DFT (PBE) gives the Ga_Pt defect (next to 3 S and 3 Se) in a sheet of Pt4S4TeSe3 (25% Ga) (remark: doubtful) a work function of 6.15 eV.
r2SCAN meta-GGA gives a sheet of WMoS3Se [Cm] (2 layers) a calculated band gap of 1.20 eV.
SCAN gives ScIn2Al3N6 [Cm] a hole mass (harmonic mean over directions) of 1.181 m_e.
SevenNet-l3i5 (machine-learned potential) gives the F_i⁰ defect in BN [P-6m2, no. 187] (36-atom cell, N-rich) (remark: doubtful: it includes the strain energy of another functional's geometry) a defect formation energy of -1.05 eV.
DFT (PBE) predicts that the B_Si defect (site 1 of 5) in ordered Ge0.5Si2.5N4 [Pm, no. 6] (1 in 10) (remark: doubtful) has a net spin moment of the cell of 0.441 μB and a largest spin moment on one atom of 0.186 μB.
DFT (PBEsol) gives a neutral Ta-on-W antisite in TaWSi4 [Cmmm] (36-atom cell) a density of states within about 0.4 eV of the Fermi level of 0.243 states/eV per atom.
DFT-LDA gives a neutral Mo vacancy (site 1 of 2) in MoSi2C3 [P3m1] (48-atom cell) a density of states within about 0.4 eV of the Fermi level of 0.239 states/eV per atom.
DFT (PBE) gives the (100) ordered In0.4Ga0.6As surface [Imm2, no. 44] (4.2 Å film) a calculated band gap of 1.51 eV. Measurements on In0.4Ga0.6As (alloy, F-43m) find a band gap of 0.9 eV (polycrystal, direct, n-type, extrapolated to 0 K, optical absorption).
revPBE+D3(BJ) predicts that the (11-20) ZnSiN2 surface [P3m1, no. 156] (9.1 Å film) has a calculated band gap of 1.15 eV.
AM05 gives RuVO4 [Cmmm, no. 65] a density of states within about 0.2 eV of the Fermi level of 0.572 states/eV per atom.
DFT (PBEsol) gives In2AlGaS6 [R3] a hole mass (harmonic mean over directions) of 0.631 m_e, a shear modulus (Hill average) of 30.45 GPa, a Young's modulus (Hill average) of 81.63 GPa, a highest zone-centre vibration of the computed cell of 359.3 cm⁻¹, an energy of mixing from InGaS3 and InAlS3 in the R3c structure of 1.812 meV/atom and a Poisson's ratio (Hill average) of 0.340.
DFT (PBEsol) predicts that the Pb_Al defect (site 2 of 2) in ordered Ga0.5Al0.5N [P3m1, no. 156] (1 in 8) has a lattice constant a of 3.185 Å, a lattice constant c of 10.36 Å, a mean distance from the doped site to its 4 nearest neighbours of 2.215 Å and a change in volume per atom of 4.258 %.